Within BEEF-vdW, Cr2Pt2AgAu3 [Fmmm] is found to have an energy of formation of 0.00 eV/atom. C6H3Br3 [C2/c] was studied in rVV10, where its hole mass (harmonic mean over directions) equals 1.403 m_e. A 2D sheet of ReOsO6 was studied in r²SCAN+rVV10, where its density of states within about 0.2 eV of the Fermi level equals 0.270 states/eV per atom, its spin polarisation near the Fermi level equals 26.64 % and its largest spin moment on one atom equals 0.677 μB. Within SevenNet-l3i5+D3(BJ) (machine-learned potential), CsAlSe2 [C2/c] is found to have a lowest optical phonon at the zone centre (negative if imaginary) of 29.68 cm⁻¹.